First-principles data

r2SCAN+rVV10 predicts that rhombohedral CaAu(BF$_4$)F$_6$ (space group No. 148) has an E$_f$ of -2.4 eV/atom. DFT (r2SCAN) gives monoclinic BaAgCuGeS$_4$ (space group No. 5) a mass density of 4.58 g cm⁻³, a formation energy ΔE$_{cp}$ relative to the most competing phases of 21 meV per atom and a cohesive energy (E$_{coh}$) of 3.98 eV/atom. DFT (r2SCAN) gives Li8CdSn4Te3S10 (space group C2) a mass density of 3.51 g cm⁻³, a formation energy ΔE$_{cp}$ relative to the most competing phases of 15 meV per atom and a cohesive energy (E$_{coh}$) of 3.37 eV/atom. DFT (r2SCAN) gives Hf2GeC (space group P63/mmc) an E$_f$ of -0.9 eV/atom. r2SCAN+U gives CoVO4 (space group Cc) a cell volume per atom of 9 Å^3/atom. hybrid DFT (HSE06) gives tetragonal W$_2$O$_3$(PO$_4$)$_2$ (space group No. 84) a calculated bandgap of 4.2 eV. r2SCAN+U gives rhombohedral Ca$_4$Fe$_{14}$O$_{25}$(10-17) (space group No. 155) a surface energy γ of 1.3 J/m2. DFT (r2SCAN) gives orthorhombic Ba$_{12}$H$_5$I$_{12}$F$_7$(001) (space group No. 16) a valence band maximum below the vacuum level of 6.4 eV. DFT (r2SCAN) predicts that rhombohedral Sc$_3$O$_2$Se$_2$ (space group No. 166) has a K$_0$ of 111 GPa. DFT (r2SCAN) predicts that tetragonal CsKNa$_2$Li$_{12}$Si$_4$O$_{16}$(001) (space group No. 87) has a surface energy γ of 0.7 J/m2. DFT (r2SCAN) predicts that a dilute Cu impurity in monoclinic W$_4$B$_3$ (space group No. 12) has a ΔH$_{sol}$(Cu) of 1.15 eV, a solution enthalpy ΔH$_{sol}$ of Cu at the solid solubility limit of 1.15 eV, a relaxation volume of the Cu solute of -2.0 Å3 and a change in heat of solution ΔH$_{sol}$ on going from the elemental reference to saturation of 0.00 eV. DFT (r2SCAN) gives monoclinic MgBe$_2$S$_3$ (space group No. 9) a hole polaron level depth (ε$_{pol}$ − E$_{VBM}$) of 1.01 eV and an E$_{ST}$ (hole) of 0.01 eV. DFT (r2SCAN) gives Sc6Co2Ga (space group Immm) a shear modulus of elasticity of 40 GPa and a Young modulus of 102 GPa. r2SCAN+rVV10 gives orthorhombic inverse perovskite Sr$_3$SiO(100) a valence band maximum below the vacuum level of 1.9 eV. DFT (r2SCAN) predicts that LaScPd (space group Amm2) (no spin) has a mass density of 6.44 g cm⁻³, a cohesive energy (E$_{coh}$) of 4.56 eV/atom and a density of states at the Fermi level of 1.087 per eV per atom. DFT (r2SCAN) predicts that the (102) surface of Zr3Ni2Si3 (space group Pnma) (no spin) has a work function φ of 3.6 eV. hybrid DFT (HSE06) predicts that orthorhombic NdAsO$_3$ (space group No. 62) (remark: 4f levels left out) has a calculated bandgap of 3.6 eV. DFT (r2SCAN) predicts that rhombohedral Li$_2$Ni$_2$Ga$_3$ (space group No. 166) has a formation energy ΔE$_{cp}$ relative to the most competing phases of 16 meV per atom and a density of states at the Fermi level of 0.29 per eV per atom. r2SCAN+rVV10 gives the (001) surface of Cs2Ir2P2Cl (space group I4/mmm) (another cut) a surface energy γ of 0.8 J/m2. DFT (r2SCAN) predicts that orthorhombic Co$_9$GeSi$_2$ (space group No. 59) has a net spin moment of 1.1 μB per atom. r2SCAN+U predicts that the (011) surface of GdMo5O8 (space group P21/c) has a H adsorption energy at an anion site of -0.57 eV. hybrid DFT (HSE06) predicts that rhombohedral CaH$_3$IO$_6$ (space group No. 146) has a calculated direct gap E$_g$^dir of 5.11 eV. DFT (r2SCAN) predicts that tetragonal TaAu$_2$ (space group No. 139) has a cell volume per atom of 17 Å^3/atom. DD-r2SCANH with spin-orbit coupling predicts that orthorhombic Zn$_5$S$_3$F$_4$ (space group No. 18) has a calculated bandgap of 3.8 eV. DFT (r2SCAN) predicts that monoclinic WFe$_3$B$_4$ (space group No. 6) has a K$_0$ of 246 GPa. DFT (r2SCAN) predicts that SrLa12Sn2TcO24 (space group P-1) has a shear modulus of elasticity of 38 GPa and a Young modulus of 102 GPa. DFT (r2SCAN) gives cubic Pb$_2$Ru$_2$O$_7$ (space group No. 227) a mass density of 8.77 g cm⁻³, a cohesive energy (E$_{coh}$) of 4.65 eV/atom and a density of states at the Fermi level of 0.48 per eV per atom. DFT (r2SCAN) gives orthorhombic Y$_2$Pd$_3$Hg$_5$Te$_2$ (space group No. 38) a mass density of 10.65 g cm⁻³, a formation energy ΔE$_{cp}$ relative to the most competing phases of 98 meV per atom, a cohesive energy (E$_{coh}$) of 2.91 eV/atom and a density of states at the Fermi level of 0.36 per eV per atom. r2SCAN+rVV10 gives monoclinic KLa$_5$Th$_2$O$_2$ (space group No. 12) a mass density of 7.19 g cm⁻³, a formation energy ΔE$_{cp}$ relative to the most competing phases of 202 meV per atom, a cohesive energy (E$_{coh}$) of 5.12 eV/atom and a density of states at the Fermi level of 0.79 per eV per atom. G₀W₀@r2SCAN, before the exciton gives breyite (CaSiO3) (space group P-1) a calculated fundamental gap from G0W0 without electron–hole interaction of 7.99 eV. DFT (r2SCAN) gives CaLaTh2N4 (space group P2/m) a K$_0$ of 143 GPa. DFT (r2SCAN) predicts that hexagonal Ti$_3$V$_2$As$_3$(0001) (space group No. 193) (remark: on (0001), N next to Ti and V, H to Ti) has an E$_a$(NH$_3$* dissociation, r2SCAN) of 0.74 eV, a r2SCAN TS energy for NH$_3$ dissociation relative to the gas-phase molecule and clean surface of -0.24 eV and an adsorption energy ΔE$_{ads}$ of NH$_3$ dissociated into neighboring fragments, calculated with r2SCAN of -2.43 eV.